Calculated properties

crystal  space group  case  theory  result
La3CuSiS7  P63  -  DFT-HSE06  net spin moment 0.00 μB per atom
LiLa2CuO6  R-3  -  DFT-r2SCAN  enthalpy of formation -2.34 eV atom⁻¹
BaRuO3  P63/mmc  -  DFT-r2SCAN  mass density 6.57 g/cm3; E_hull (compound itself excluded from the hull) 31 meV/atom; cohesive energy 5.39 eV atom⁻¹
ordered Ba0.5Sr0.5Ag2SiS4  P222  (010) face  r2SCAN+rVV10  surface energy 0.53 J/m2